Relaxed structures from a DFT study of Ge on In's site in InAlP2 (P-4m2)

They can include metastable forms and reference structures, such as a clean host or a free molecule. Learned potentials proposed many of the starting structures, and made any amorphous part.

A periodic cell (Al12GeIn11P24, charge +1), relaxed in r2SCAN:
48
Lattice="-4.0164 -8.0328 -5.6938 4.0164 -8.0328 5.6938 -8.0328 4.0164 5.6938" pbc="T T T"
Al -6.042 -6.067 -2.881
P -2.026 -12.004 -1.567
P -6.022 -8.041 -1.552
P -2.039 -4.058 -1.587
P -6.032 -4.048 -1.59
P -2.022 -8.04 -1.539
In -4.024 -12.03 0.004
In -4.031 -8.053 0.025
In -8.028 -4.035 -0.001
In -4.036 -4.038 -0.014
P -0.014 -14.172 1.42
P -0.005 -1.897 1.41
P -8.016 -6.034 1.544
P -8.024 -2.016 1.528
P -4.027 -2.027 1.534
P -4.039 -10.057 1.596
P 0.016 -10.045 1.576
P -4.003 -6.029 1.552
P 0.032 -6.02 1.574
Al -10.036 -5.983 2.803
Al -6.009 -6.019 2.846
Al -1.992 -6.018 2.844
Al -10.04 -2.06 2.804
Al -6.028 -2.02 2.84
Al -2.015 -1.974 2.803
Al -6.058 -10.032 2.884
Al -2.006 -10.043 2.854
P -1.963 -8.027 4.143
P -6.024 -4.016 4.142
P -1.977 -3.985 4.101
P -6.026 -0.013 4.137
P -5.999 -8.019 4.151
P -6.151 -12.049 4.263
P 2.113 -8.03 4.261
In -8.023 -8.014 5.663
In -3.981 -8.028 5.691
In 0.002 -8.017 5.744
Ge 4.006 -8.032 5.685
In -8.027 -4.016 5.698
In -3.994 -3.999 5.66
In -8.045 -0.023 5.655
In -4.021 -0.005 5.687
P -4.018 -6.005 7.226
P -4.008 -2.012 7.242
P -0.045 -5.989 7.271
Al -5.993 -6.032 8.562
Al -2.062 -6.027 8.572
Al -5.981 -1.989 8.569

A periodic cell (Al12GeIn11P24, charge -1), relaxed in r2SCAN with forces of up to 0.13 eV/Å left:
48
Lattice="-4.0164 -8.0328 -5.6938 4.0164 -8.0328 5.6938 -8.0328 4.0164 5.6938" pbc="T T T"
Al -2.036 -10.033 -2.841
Al -6.005 -6.011 -2.835
Al -2.039 -6.011 -2.842
P -1.996 -12.052 -1.556
P -2.012 -8.022 -1.551
P -6.017 -8.022 -1.542
P -6.043 -4.001 -1.539
P -2.003 -3.995 -1.549
In 0.005 -12.063 0.016
In -4 -12.049 0.01
In -8.035 -8.017 -0.003
In -4.007 -8.016 0.015
In -0.01 -8.022 0.027
Ge -12.028 -4.007 0.019
In -8.082 -3.992 -0.009
In -4.019 -3.997 -0.001
In -0.001 -3.975 0.013
P -0.013 -14.056 1.557
P -4.006 -10.032 1.561
P 0.007 -10.034 1.57
P -8.052 -6.005 1.551
P -4.02 -6.005 1.563
P -0.001 -6.006 1.561
P -8.049 -1.992 1.561
P -4.016 -1.994 1.566
P -0.014 -1.986 1.558
Al -6.034 -10.05 2.841
Al -6.04 -6.015 2.848
Al -6.036 -1.998 2.847
Al -1.997 -10.032 2.854
Al -2.003 -6.016 2.857
Al -1.993 -2.001 2.856
P -6.066 -12.039 4.124
P -6.029 -8.031 4.136
P -1.984 -8.025 4.149
P 2.064 -8.023 4.141
P -6.043 -4.007 4.144
P -2.004 -4.011 4.149
P -6.03 0.016 4.137
In -4.009 -8.019 5.687
In 0.059 -8.028 5.69
In -4.024 -4.015 5.688
P -4.009 -6.014 7.245
P -4.02 -1.997 7.231
P 0.014 -6.025 7.259
Al -2.009 -5.997 8.538
Al -6.014 -2.018 8.548
Al -6.004 -5.995 8.556

A periodic cell (Al12GeIn11P24, atomic moments summing to 0.5 μB), relaxed in r2SCAN:
48
Lattice="-4.0164 -8.0328 -5.6938 4.0164 -8.0328 5.6938 -8.0328 4.0164 5.6938" pbc="T T T"
Al -6.025 -6.041 -2.862
P -2.008 -12.036 -1.567
P -6.02 -8.038 -1.559
P -2.018 -8.039 -1.557
P -6.037 -4.029 -1.567
P -2.018 -4.032 -1.575
In -4.011 -12.045 0.003
In -4.02 -8.037 0.012
In 0 -8.034 0.004
Ge -12.044 -4.018 0.004
In -8.056 -4.019 -0.008
In -4.024 -4.022 -0.011
P -0.018 -14.118 1.483
P -8.034 -6.026 1.543
P -8.037 -2.01 1.543
P -4.022 -2.015 1.546
P -0.012 -1.951 1.478
P -4.021 -10.047 1.573
P 0.01 -10.039 1.569
P -4.009 -6.021 1.554
P 0.017 -6.024 1.564
Al -10.052 -6.01 2.821
Al -6.023 -6.024 2.84
Al -1.995 -6.023 2.847
Al -10.058 -2.032 2.821
Al -6.032 -2.014 2.839
Al -2.005 -1.996 2.823
Al -6.044 -10.044 2.86
Al -2.001 -10.042 2.852
P -6.017 -8.029 4.138
P -1.98 -8.031 4.143
P -6.03 -4.019 4.133
P -1.993 -4.005 4.122
P -6.028 -0.005 4.131
P -6.111 -12.047 4.188
P 2.091 -8.031 4.195
In -8.026 -8.033 5.687
In -4 -8.029 5.689
In 0.03 -8.028 5.71
In -4.011 -4.012 5.674
In -8.038 -0.002 5.679
In -4.017 -0.002 5.684
P -4.013 -6.015 7.237
P -4.012 -2.009 7.236
P -0.015 -6.014 7.26
Al -5.999 -6.019 8.555
Al -2.035 -6.018 8.553
Al -5.996 -2.011 8.554

A periodic cell (Al24GeIn23P48, charge +1), relaxed in r2SCAN:
96
Lattice="0 8.0328 11.3876 8.0328 -12.0491 0 8.0328 12.0491 0" pbc="T T T"
In 4.017 0.004 0.028
In 8.031 0.008 0.01
In 12.044 0.002 0.028
In 4.022 4.027 0.001
In 8.029 4.039 0.004
In 12.041 4.028 0.002
P 8.029 -10.163 1.444
P 8.03 10.159 1.438
P 8.028 -6.056 1.538
P 4.023 -2.013 1.546
P 8.029 -2.019 1.539
P 12.033 -2.015 1.547
P 4.022 2.018 1.55
P 12.034 2.017 1.55
P 8.028 6.066 1.548
P 8.029 2.028 1.557
P 4.011 6.028 1.554
P 12.045 6.028 1.554
Al 6.023 -6.035 2.838
Al 10.031 -6.035 2.839
Al 6.03 -2.01 2.846
Al 10.025 -2.01 2.848
Al 2.017 1.967 2.827
Al 14.037 1.965 2.827
Al 6.018 6.042 2.845
Al 10.035 6.042 2.845
Al 6.007 10.081 2.818
Al 10.05 10.081 2.821
Al 6.023 2.018 2.86
Al 10.032 2.018 2.862
P 6.023 -4.024 4.133
P 10.038 -4.025 4.134
P 6.022 -0.002 4.141
P 10.039 -0.004 4.144
P 1.985 3.99 4.11
P 6.016 4.038 4.146
P 10.043 4.037 4.147
P 14.073 3.989 4.107
P 6.042 8.069 4.113
P 10.02 8.068 4.114
P 2.015 -0.005 4.159
P 14.047 -0.009 4.159
In 8.03 -4.016 5.684
In 4.035 -0.009 5.716
In 8.029 0.009 5.692
In 12.026 -0.009 5.717
In 3.992 4.021 5.688
In 8.029 4.028 5.695
In 12.067 4.022 5.689
In 16.06 4.007 5.684
In 4.02 8.047 5.675
In 8.03 8.042 5.692
In 12.041 8.048 5.674
In 8.031 12.047 5.704
P 8.029 -6.024 7.233
P 8.029 -2.011 7.239
P 4.008 2.015 7.243
P 8.028 2.013 7.239
P 12.047 2.015 7.243
P 8.028 6.036 7.243
P 8.029 14.061 7.242
P 3.987 6.048 7.251
P 12.07 6.049 7.252
P 3.991 10.017 7.275
P 8.03 10.038 7.25
P 12.067 10.019 7.276
Al 6.02 2.018 8.532
Al 10.035 2.019 8.532
Al 6.013 6.028 8.536
Al 10.042 6.028 8.535
Al 6.018 10.045 8.547
Al 10.04 10.045 8.548
Al 6.02 14.053 8.535
Al 10.035 14.053 8.538
Al 6.055 -1.997 8.564
Al 10.001 -1.998 8.564
Al 1.971 6.021 8.557
Al 14.084 6.02 8.556
P 6.014 0.01 9.835
P 10.048 0.009 9.834
P 2.015 4.014 9.832
P 6.02 4.02 9.827
P 10.04 4.021 9.829
P 14.045 4.014 9.831
P 6.006 8.034 9.838
P 10.056 8.034 9.838
P 6.023 12.053 9.837
P 10.038 12.053 9.84
P 1.894 8.034 9.95
P 14.164 8.034 9.948
In 8.031 -0.014 11.357
In 4.023 4.011 11.384
In 8.029 4.002 11.378
In 12.037 4.01 11.385
Ge 16.059 8.032 11.386
In 8.029 16.08 11.352

A periodic cell (Al24GeIn23P48, charge -1), relaxed in r2SCAN:
96
Lattice="0 8.0328 11.3876 8.0328 -12.0491 0 8.0328 12.0491 0" pbc="T T T"
In 8.034 -8.08 0.018
In 8.04 -4.024 0.007
Ge 0.049 0.012 0.011
In 8.036 0.003 0.004
In 8.037 4.027 0.001
In 8.031 8.08 0.016
P 8.04 -6.042 1.545
P 3.995 -1.998 1.545
P 3.996 1.998 1.546
P 8.032 2.011 1.549
P 4.021 6.023 1.544
P 8.038 6.043 1.542
P 12.052 6.024 1.543
P 8.016 -10.048 1.597
P 8.031 -2.008 1.554
P 12.053 -2.01 1.553
P 12.055 2.01 1.552
P 8.01 10.058 1.581
Al 6.028 -6.028 2.843
Al 10.045 -6.025 2.847
Al 6.009 -2.005 2.835
Al 10.044 -2.008 2.847
Al 6.014 2.005 2.83
Al 10.044 2.009 2.841
Al 6.029 6.029 2.845
Al 10.041 6.024 2.843
Al 10.012 10.037 2.849
Al 1.985 2.016 2.855
Al 14.063 2.02 2.856
Al 6.029 10.03 2.856
P 6.028 -4.014 4.133
P 10.044 -4.016 4.146
P 2.016 0 4.145
P 6.022 0.003 4.133
P 10.049 0.004 4.137
P 14.06 0 4.132
P 2.026 4.02 4.142
P 6.036 4.01 4.127
P 10.04 4.015 4.139
P 14.038 4.021 4.146
P 10.049 8.027 4.142
P 6.006 8.027 4.156
In 8.032 -8.035 5.671
In 8.034 -4.019 5.698
In 4.018 0 5.698
In 8.035 0.003 5.683
In 12.068 0.007 5.689
In 4.031 4.02 5.688
In 8.034 4.023 5.695
In 12.044 4.034 5.706
In 4.011 8.022 5.726
In 8.031 8.033 5.684
In 12.054 8.026 5.696
In 8.031 12.047 5.687
P 8.028 -6.04 7.231
P 8.031 -2 7.23
P 4.019 2.009 7.248
P 8.029 2.011 7.243
P 12.042 2.014 7.247
P 8.034 10.037 7.244
P 12.057 10.035 7.244
P 4.022 10.057 7.24
P 8.03 14.056 7.238
P 4.022 6.003 7.257
P 8.034 6.031 7.25
P 12.056 6.036 7.263
Al 6.033 -2.032 8.545
Al 10.045 -2.017 8.516
Al 6.024 1.999 8.549
Al 10.038 2.004 8.544
Al 2.007 6.028 8.519
Al 10.045 6.038 8.549
Al 6.022 10.038 8.543
Al 10.046 10.036 8.54
Al 6.021 14.063 8.54
Al 10.038 14.065 8.538
Al 6.024 6.028 8.551
Al 14.068 6.039 8.55
P 1.988 8.032 9.749
P 6.032 -0.014 9.836
P 10.034 -0.01 9.829
P 2.001 4.022 9.833
P 6.03 4.013 9.841
P 10.042 4.019 9.831
P 14.063 4.02 9.836
P 14.123 8.024 9.832
P 6.026 12.051 9.834
P 10.042 12.051 9.827
P 6.018 8.035 9.851
P 10.062 8.04 9.857
In 4.009 4.023 11.385
In 12.054 4.021 11.385
In 3.954 8.034 11.351
In 12.115 8.033 11.382
In 4.009 12.041 11.383
In 12.053 12.044 11.384

A periodic cell (Al24GeIn23P48, atomic moments summing to 0.5 μB), relaxed in r2SCAN:
96
Lattice="0 8.0328 11.3876 8.0328 -12.0491 0 8.0328 12.0491 0" pbc="T T T"
In 8.032 -8.073 0
In 4.015 -4.016 0.001
In 8.035 -4.032 0.001
In 12.048 -4.017 0
Ge 0.016 0.005 0.004
In 3.982 0.004 0.001
In 8.033 0.006 0.012
In 12.081 0 0.013
In 4.014 4.017 0.003
In 8.033 4.036 0.007
In 12.048 4.019 0.004
P 8.025 -10.112 1.528
P 8.034 -6.055 1.544
P 8.03 -2.017 1.549
P 8.033 6.059 1.548
P 8.022 10.114 1.515
P 4.009 -2.006 1.55
P 12.045 -2.013 1.554
P 4.009 2.008 1.554
P 8.031 2.022 1.557
P 12.047 2.011 1.555
P 4.016 6.025 1.553
P 12.049 6.026 1.553
Al 6.026 -6.032 2.845
Al 10.037 -6.031 2.847
Al 6.02 -2.008 2.845
Al 2 1.992 2.846
Al 14.055 1.991 2.844
Al 6.024 6.036 2.849
Al 10.038 6.033 2.848
Al 6.022 10.057 2.839
Al 10.03 10.061 2.838
Al 10.035 -2.01 2.851
Al 6.019 2.012 2.851
Al 10.039 2.012 2.856
P 6.026 -4.02 4.137
P 10.041 -4.021 4.144
P 6.022 0 4.142
P 10.044 -0.002 4.145
P 2.005 4.005 4.132
P 6.026 4.025 4.143
P 10.042 4.026 4.147
P 14.057 4.004 4.13
P 6.026 8.049 4.138
P 10.033 8.049 4.131
P 2.015 -0.002 4.157
P 14.056 -0.005 4.15
In 8.03 -8.036 5.684
In 8.032 -4.018 5.694
In 4.026 -0.004 5.711
In 8.032 0.004 5.692
In 12.048 -0.001 5.707
In 4.01 4.02 5.693
In 8.032 4.024 5.7
In 12.057 4.027 5.7
In 4.017 8.035 5.701
In 8.032 8.037 5.693
In 12.046 8.037 5.687
In 8.031 12.048 5.7
P 8.03 -6.031 7.237
P 8.031 -2.008 7.239
P 4.013 2.012 7.249
P 8.029 2.01 7.245
P 12.046 2.014 7.249
P 8.03 14.06 7.244
P 4.005 6.026 7.256
P 8.031 6.033 7.251
P 12.063 6.042 7.259
P 4.008 10.037 7.26
P 8.032 10.038 7.251
P 12.061 10.027 7.261
Al 10.025 -2.012 8.544
Al 6.022 2.006 8.544
Al 10.037 2.008 8.543
Al 1.991 6.027 8.543
Al 6.017 6.028 8.548
Al 10.044 6.033 8.546
Al 6.02 10.041 8.549
Al 10.043 10.04 8.548
Al 6.021 14.058 8.542
Al 10.036 14.058 8.543
Al 6.044 -2.018 8.557
Al 14.075 6.031 8.555
P 6.023 -0.006 9.839
P 10.04 -0.004 9.835
P 2.008 4.019 9.834
P 6.024 4.014 9.837
P 10.043 4.019 9.833
P 14.056 4.019 9.835
P 6.011 8.034 9.85
P 6.024 12.051 9.84
P 10.041 12.051 9.838
P 1.94 8.032 9.853
P 10.058 8.037 9.852
P 14.142 8.026 9.889
In 8.032 16.105 11.382

A periodic cell (Al12GeIn11P24, charge -1), relaxed in r2SCAN with forces of up to 0.15 eV/Å left:
48
Lattice="-4.0164 -8.0328 -5.6938 4.0164 -8.0328 5.6938 -8.0328 4.0164 5.6938" pbc="T T T"
Al -2.023 -10.022 -2.862
Al -6.07 -6.037 -2.879
Al -2.027 -6.037 -2.87
P -2.013 -12.049 -1.572
P -6.047 -8.032 -1.559
P -6.001 -4.026 -1.591
P -2.005 -4.011 -1.586
P -2.022 -8.026 -1.526
In -8.015 -4.03 -0.051
In -4.039 -8.038 0.009
In -0.009 -8.018 0.014
In -3.998 -4.01 -0.017
In -0.018 -3.983 -0.018
Ge -10.978 -4.008 0.781
P -0.042 -14.076 1.531
P -0.008 -10.047 1.54
P -8.024 -6.032 1.542
P -4.026 -6.016 1.547
P -0.003 -5.996 1.55
P -8.033 -2.02 1.527
P -4.045 -1.992 1.524
P -0.035 -1.971 1.536
P -4.052 -10.053 1.569
Al -2.013 -10.037 2.826
Al -6.03 -6.032 2.846
Al -2.011 -6.024 2.833
Al -6.038 -2.003 2.83
Al -2.053 -1.994 2.822
Al -6.074 -10.061 2.867
Al 1.994 -9.962 2.89
Al 1.998 -6.099 2.897
P -6.019 -8.041 4.14
P -1.988 -8.032 4.125
P -6.036 -4.014 4.132
P -2.01 -4.005 4.119
P -6.035 -0.002 4.138
P -6.13 -12.063 4.18
P 2.195 -8.032 4.226
In 0.106 -8.022 5.614
In -8.045 -8.047 5.673
In -3.991 -8.035 5.687
In -4.015 -4.02 5.684
In 0.004 -4.018 5.686
In -4.029 -0.011 5.7
P -4.048 -6.03 7.227
P -0.054 -6.026 7.24
P -4.041 -2.015 7.238
Al -2.065 -6.023 8.546

A periodic cell (Al12GeIn11P24, charge +1), relaxed in HSE06:
48
Lattice="-4.0164 -8.0328 -5.6938 4.0164 -8.0328 5.6938 -8.0328 4.0164 5.6938" pbc="T T T"
Al -6.048 -6.061 -2.871
P -2.022 -12.01 -1.565
P -6.026 -8.041 -1.555
P -2.033 -4.059 -1.581
P -6.037 -4.043 -1.577
P -2.019 -8.037 -1.539
In -4.02 -12.032 0.003
In -4.031 -8.046 0.02
In -8.035 -4.033 0.006
In -4.032 -4.034 -0.01
P -0.018 -14.17 1.423
P -0.007 -1.898 1.422
P -8.019 -6.033 1.542
P -4.004 -6.028 1.548
P -8.024 -2.015 1.529
P -4.025 -2.019 1.531
P -4.033 -10.053 1.584
P 0.015 -10.041 1.571
P 0.027 -6.022 1.563
Al -10.03 -5.984 2.813
Al -6.009 -6.021 2.845
Al -1.993 -6.018 2.843
Al -10.038 -2.058 2.806
Al -6.025 -2.022 2.84
Al -2.02 -1.981 2.813
Al -6.055 -10.024 2.874
Al -2.005 -10.045 2.854
P -1.973 -8.028 4.142
P -6.021 -4.019 4.142
P -1.984 -3.992 4.112
P -6.024 -0.015 4.137
P -6.147 -12.046 4.249
P -6.006 -8.02 4.152
P 2.119 -8.03 4.255
In -8.025 -8.013 5.667
In -3.989 -8.03 5.693
In 0.002 -8.02 5.735
In -8.022 -4.018 5.694
In -4 -4 5.67
In -8.04 -0.018 5.658
In -4.018 -0.003 5.69
P -4.016 -6.01 7.228
P -4.011 -2.007 7.24
P -0.04 -5.996 7.262
Al -5.993 -6.04 8.558
Al -2.056 -6.033 8.568
Al -5.987 -1.987 8.562
Ge -4.018 -4.019 11.382

A periodic cell (Al12GeIn11P24, charge -1), relaxed in HSE06:
48
Lattice="-4.0164 -8.0328 -5.6938 4.0164 -8.0328 5.6938 -8.0328 4.0164 5.6938" pbc="T T T"
Al -2.037 -10.043 -2.839
Al -6.009 -6.003 -2.83
Al -2.035 -6.003 -2.832
P -2.006 -8.026 -1.554
P -1.99 -12.059 -1.548
P -6.016 -8.019 -1.536
P -6.045 -3.994 -1.528
P -1.994 -3.985 -1.542
In 0.002 -12.076 0.023
In -3.999 -12.047 0.008
In -8.035 -8.018 -0.002
In -4.001 -8.013 0.007
In -0.013 -8.019 0.028
Ge -12.03 -4.003 0.022
In -8.088 -3.99 -0.011
In -4.014 -3.996 -0.006
In -0.002 -3.968 0.019
P -4.003 -10.026 1.548
P -8.052 -6.004 1.547
P -0.012 -14.05 1.577
P 0.002 -10.039 1.552
P -4.021 -6.003 1.553
P -0.001 -6.001 1.554
P -8.049 -1.993 1.56
P -4.013 -1.999 1.559
P -0.017 -1.991 1.568
Al -6.024 -10.048 2.842
Al -6.038 -6.015 2.848
Al -6.033 -1.993 2.848
Al -1.997 -10.029 2.853
Al -2.004 -6.018 2.855
Al -1.995 -2.005 2.863
P -6.06 -12.041 4.114
P -6.033 -8.029 4.145
P 2.058 -8.023 4.131
P -6.048 -4.005 4.147
P -6.033 0.019 4.146
P -1.988 -8.024 4.158
P -2.01 -4.017 4.16
In -4.012 -8.021 5.689
In 0.063 -8.035 5.682
In -4.03 -4.018 5.691
P -4.011 -6.017 7.243
P 0.018 -6.031 7.242
P -4.014 -2.001 7.229
Al -6.014 -5.992 8.549
Al -2.001 -6 8.532
Al -6.015 -2.019 8.543

A periodic cell (Al12GeIn11P24, net moment 1 μB), relaxed in HSE06:
48
Lattice="-4.0164 -8.0328 -5.6938 4.0164 -8.0328 5.6938 -8.0328 4.0164 5.6938" pbc="T T T"
Al -6.022 -6.038 -2.858
Al -2.025 -6.044 -2.869
P -2.006 -12.04 -1.564
P -6.022 -8.037 -1.552
P -2.01 -8.038 -1.554
P -6.036 -4.026 -1.56
P -2.012 -4.029 -1.569
In -4.009 -12.047 -0.002
In -4.014 -8.037 0.006
In 0.001 -8.034 0.006
Ge -12.044 -4.016 0.001
In -8.055 -4.016 -0.003
In -4.02 -4.02 -0.01
P -0.015 -14.118 1.486
P -8.035 -6.024 1.54
P -4.016 -6.024 1.545
P -8.037 -2.009 1.542
P -4.018 -2.013 1.539
P -0.009 -1.944 1.479
P -4.023 -10.047 1.561
P 0.011 -10.043 1.562
P 0.015 -6.023 1.556
Al -2.004 -10.044 2.848
Al -10.053 -6.012 2.823
Al -6.025 -6.025 2.843
Al -2.001 -6.023 2.841
Al -6.027 -2.011 2.841
Al -2.002 -1.997 2.826
Al -6.042 -10.051 2.857
P -6.02 -8.035 4.14
P -1.985 -8.031 4.14
P -6.033 -4.017 4.138
P -1.994 -4.007 4.126
P -6.031 -0.002 4.138
P -6.107 -12.052 4.191
P 2.088 -8.031 4.191
In -8.027 -8.038 5.686
In -4.004 -8.033 5.686
In 0.026 -8.033 5.7
In -4.012 -4.017 5.673
In -8.036 0.006 5.683
In -4.019 0.001 5.686
P -4.01 -6.021 7.23
P -0.009 -6.019 7.248
P -4.012 -2.011 7.226
Al -6 -2.013 8.549
Al -6.001 -6.017 8.553
Al -2.025 -6.019 8.55

A periodic cell (Al12GeIn11P24, charge +1), relaxed in DD-RSH-CAM:
48
Lattice="-4.0164 -8.0328 -5.6938 4.0164 -8.0328 5.6938 -8.0328 4.0164 5.6938" pbc="T T T"
Al -6.042 -6.068 -2.88
P -2.026 -12.004 -1.572
P -6.022 -8.041 -1.558
P -2.039 -4.059 -1.592
P -6.032 -4.049 -1.595
P -2.022 -8.041 -1.545
In -4.023 -12.03 0.005
In -4.03 -8.052 0.026
In -8.027 -4.034 0
In -4.035 -4.038 -0.013
P -0.015 -14.171 1.424
P -0.006 -1.896 1.414
P -8.017 -6.033 1.548
P -8.025 -2.015 1.532
P -4.028 -2.026 1.538
P -4.039 -10.056 1.6
P 0.016 -10.045 1.58
P -4.003 -6.029 1.556
P 0.031 -6.019 1.578
Al -10.036 -5.983 2.804
Al -6.009 -6.02 2.846
Al -1.992 -6.018 2.845
Al -10.04 -2.06 2.805
Al -6.028 -2.02 2.841
Al -2.015 -1.974 2.803
Al -6.059 -10.032 2.885
Al -2.006 -10.043 2.855
P -5.999 -8.02 4.145
P -1.964 -8.028 4.137
P -6.024 -4.017 4.137
P -1.978 -3.985 4.095
P -6.027 -0.013 4.131
P -6.151 -12.049 4.257
P 2.113 -8.031 4.255
In -8.022 -8.014 5.664
In -3.98 -8.027 5.692
In 0.004 -8.017 5.745
Ge 4.007 -8.032 5.686
In -8.025 -4.016 5.699
In -3.993 -3.998 5.661
In -8.044 -0.022 5.656
In -4.02 -0.005 5.688
P -4.019 -6.004 7.23
P -4.009 -2.012 7.246
P -0.045 -5.989 7.275
Al -5.993 -6.033 8.563
Al -2.062 -6.028 8.573
Al -5.982 -1.99 8.57

A periodic cell (Al12GeIn11P24, charge -1), relaxed in DD-RSH-CAM:
48
Lattice="-4.0164 -8.0328 -5.6938 4.0164 -8.0328 5.6938 -8.0328 4.0164 5.6938" pbc="T T T"
Al -2.039 -10.04 -2.842
Al -6.007 -6.006 -2.831
Al -2.037 -6.007 -2.835
P -1.991 -12.056 -1.557
P -2.007 -8.026 -1.56
P -1.995 -3.988 -1.551
P -6.013 -8.019 -1.541
P -6.046 -3.995 -1.538
In 0.001 -12.076 0.021
In -3.999 -12.046 0.008
In -8.034 -8.02 -0.002
In -3.999 -8.014 0.011
In -0.014 -8.019 0.03
Ge -12.03 -4.003 0.021
In -8.088 -3.989 -0.011
In -4.015 -3.998 -0.008
In -0.002 -3.968 0.017
P -0.012 -14.062 1.571
P -4.005 -10.028 1.558
P 0.005 -10.04 1.562
P -8.053 -6.003 1.552
P -4.022 -6.002 1.559
P 0 -5.999 1.564
P -8.049 -1.992 1.565
P -4.013 -2.001 1.564
P -0.018 -1.98 1.563
Al -6.028 -10.048 2.844
Al -6.039 -6.015 2.848
Al -6.032 -1.994 2.849
Al -1.997 -10.029 2.854
Al -2.005 -6.019 2.855
Al -1.995 -2.002 2.862
P -6.071 -12.04 4.118
P -6.032 -8.029 4.14
P 2.068 -8.023 4.135
P -6.051 -4.005 4.141
P -6.033 0.019 4.141
P -1.984 -8.024 4.153
P -2.008 -4.015 4.151
In -4.011 -8.019 5.689
In 0.064 -8.034 5.685
In -4.031 -4.019 5.687
P -4.01 -6.015 7.249
P -4.015 -2.004 7.233
P 0.017 -6.03 7.251
Al -2.003 -5.998 8.536
Al -6.012 -2.02 8.545
Al -6.01 -5.992 8.553

A periodic cell (Al12GeIn11P24, net moment 1 μB), relaxed in DD-RSH-CAM:
48
Lattice="-4.0164 -8.0328 -5.6938 4.0164 -8.0328 5.6938 -8.0328 4.0164 5.6938" pbc="T T T"
Al -6.021 -6.041 -2.861
Al -2.028 -6.048 -2.874
P -2.006 -12.036 -1.573
P -6.021 -8.038 -1.557
P -2.01 -8.038 -1.56
P -6.035 -4.028 -1.568
P -2.012 -4.032 -1.579
In -4.009 -12.046 -0.002
In -4.014 -8.037 0.008
In 0 -8.035 0.008
Ge -12.044 -4.016 0.001
In -8.055 -4.016 -0.004
In -4.02 -4.021 -0.012
P -0.017 -14.13 1.478
P -8.035 -6.024 1.546
P -8.037 -2.009 1.548
P -4.018 -2.014 1.545
P -0.011 -1.933 1.471
P -4.024 -10.048 1.571
P 0.013 -10.043 1.572
P -4.016 -6.023 1.551
P 0.018 -6.023 1.566
Al -2.003 -10.044 2.848
Al -10.055 -6.009 2.819
Al -6.025 -6.025 2.843
Al -2 -6.022 2.841
Al -6.027 -2.011 2.841
Al -2.001 -1.995 2.823
Al -6.044 -10.052 2.86
P -6.02 -8.034 4.134
P -1.982 -8.03 4.134
P -6.036 -4.017 4.132
P -1.992 -4.005 4.117
P -6.032 -0.002 4.132
P -6.119 -12.051 4.197
P 2.1 -8.029 4.197
In -8.027 -8.036 5.685
In -4.003 -8.032 5.685
In 0.027 -8.032 5.703
In -4.013 -4.017 5.67
In -8.038 0.004 5.681
In -4.019 0 5.685
P -4.009 -6.02 7.236
P -4.011 -2.012 7.231
P -0.011 -6.018 7.256
Al -5.996 -6.016 8.557
Al -2.028 -6.017 8.554
Al -5.996 -2.013 8.552
